ScSbIn2O6 (space group R3), 1/1 superlattice by MACE-MPA-0 (machine-learned potential) -> mean atomic volume 13.5 A^3/atom
Ta5Nb5Ru2 (space group P2/c), 2 + 2 superlattice by SCAN+rVV10 -> N(E) within ~0.4 eV of EF 0.711 states/eV per atom
NbRu2Zn (space group P4/mmm) by r²SCAN -> N(E) within ~0.4 eV of EF 0.536 states/eV per atom
Ru2P2SeS (space group Pc), 2/2 superlattice by mTASK -> CBM effective mass 1.08 m_e
CaMgPN3 (space group Cm), 1/1 superlattice by r²SCAN -> formation energy -1.15 eV atom⁻¹
SrPt3C (space group P4mm) by r²SCAN -> volumetric mass density 13.98 g/cm3, average nearest-neighbor distance 2.256 Å, cell parameter a 4.023 Å, lattice parameter c 5.028 Å, avg. distance from C to its 5 NNs 2.148 Å
GdYRu2Pd2 (space group Pmma), 2 + 2 superlattice by GGA-PBEsol -> N(E) within ~0.4 eV of EF 0.748 states/eV per atom, spin polarization P close to the Fermi level -2.49 %, maximum site-projected spin moment 6.810 μB
Co2AsTe2, sheet by r2SCAN+D3(BJ) -> N(E) within ~0.2 eV of EF 0.445 states/eV per atom
ZnSiSbAs (space group Pc), 2/2 superlattice by GGA-PBEsol -> CBM effective mass 0.06 m_e
6R-tantalum disulphide by HSE06+D3(BJ) -> N(E) within ~0.4 eV of EF 0.397 states/eV per atom
Ba2MoWO8 (space group I-4), 1/1 superlattice by HSE -> mean atomic volume 16.9 A^3/atom
Li2TiCrSe4 (space group P2/m) by DFT-LDA (remark: doubtful: it includes the strain energy of another functional's geometry) -> formation energy -0.95 eV atom⁻¹
SrCuGaN (space group P4/nmm) by mBEEF -> N(E) within ~0.4 eV of EF 0.308 states/eV per atom
PdTeSe (space group P3m1), 3/3 superlattice by r2SCAN+D3(BJ) -> mean atomic volume 22.0 A^3/atom
Fe2Ga (space group P-3m1) by RPA@PBEsol (remark: doubtful: it includes the strain energy of another functional's geometry) -> formation energy -0.13 eV atom⁻¹
AgAuF4 (space group Pmmm), 1 + 1 superlattice by PBEsol+D3 -> N(E) within ~0.4 eV of EF 0.490 states/eV per atom
NaLiTi2S4 (space group P2/m), 1/1 superlattice by SevenNet-l3i5 (machine-learned potential) -> mean atomic volume 17.4 A^3/atom
TaMoRu2Si2 (space group Pmm2), 1/1 superlattice by GGA-PBEsol -> mean atomic volume 14.1 A^3/atom
IrGeP (space group Pmn21) by BLYP -> formation energy -0.36 eV atom⁻¹
ZrTiNi4 (space group Cmmm) by GGA-PBEsol -> mean atomic volume 13.0 A^3/atom
Co2Ni2SnSi (space group Pmc21), 1/1 superlattice by MS1 -> spin polarization P close to the Fermi level 6.22 %, maximum site-projected spin moment 1.261 μB
Zr2SnPt (space group Amm2), 1/1 superlattice by MACE-MPA-0 (machine-learned potential) -> mean atomic volume 21.4 A^3/atom
CuAl2-type dichromium boride by RPA@r2SCAN -> formation energy -0.38 eV atom⁻¹
In3Ga3As2Sb4 (space group C222), 1/1 superlattice by MACE-MPA-0 (machine-learned potential) -> formation energy 0.02 eV atom⁻¹